At the r2SCAN level, Zr$_{2}$ThGeO$_{8}$ (space group Cm) shows a V/N of 12 A^3/atom.
At the r2SCAN level, Ba$_{3}$Si$_{4}$H$_{2}$ (space group C2/c) shows a crystal density of 3.80 g/cm³, an energy above the convex hull of competing phases of 51 meV atom⁻¹ and a cohesive energy of 3.74 eV atom⁻¹.